Simulation summary

Li₅BiI₄ (C2/m, no. 12); HSE06 hybrid DFT; calculated electronic band gap: 1.4 eV
Sc2TlGa5 (Cmmm); r2SCAN meta-GGA; calculated electronic band gap: 0.0 eV